Computed values

freestanding Hf₀.₅Zr₀.₅O₂ membrane with (111) faces and 6 cation layers, derived from the polar oIII polymorph (Pca2_1), polar axis c, Hf and Zr in alternate planes, with 1 × (OH⁻ added on the positive face and H⁺ added on the negative face), doped with 2 Gd for Hf and 1 O vacancy per 45 Å² cell, dopants in the outermost cation layer at the polarization's positive face by LDA on r2SCAN+rVV10 geometries (remark: the same calculation in r2SCAN+rVV10 missed its lab check; includes a lasting rearrangement of the host; the doped film is only metastable with the dopants in the middle) → E_seg relative to the slab center (negative favors segregation) -1.091 eV per Gd